Simulation summary

## Al in Fm-3m, atomic C adsorbate on the (111)-oriented surface, (1×1) (332) vicinal, B step (close-packed, triangular microfacet), w = 13.1 Å, step-site C with 1 + 1 + 2 Al neighbours (terrace + edge + foot), C spacing along the step 8.5 Å
DFT (PBEsol) results
remark: not checked against measurements; sensitive to the k-mesh
energy relative to the most stable terrace site: -0.22 eV

## Rh in Fm-3m, atomic H adsorbate on the (111)-oriented surface, unreconstructed stepped (332) surface, 12.3 Å wide terraces, close-packed B steps with triangular microfacets, H adsorbed in hcp hollows at the terrace center every 8.0 Å parallel to the step, each bound to 3 terrace Rh
r2SCAN+rVV10 on rescaled PBEsol geometries results
remark: not checked against measurements; run without spin, though the metal is nearly magnetic
energy relative to the most stable terrace site: 0.03 eV

## RuAl in Pm-3m, adsorbed atomic Cl on the (110) surface, unreconstructed, with the step along [1-11], on the vicinal (5 4 -1) surface with terraces 10.9 Å wide, one Cl per 10.3 Å of step, with Cl at the step, bonded to 1 Ru of the step's foot, 1 Ru of the terrace and 1 Ru of the step's edge
r2SCAN+rVV10 on rescaled PBEsol geometries results
remark: not checked against measurements; run without spin, though a magnetic state may lie lower
energy relative to the most stable terrace site: -0.05 eV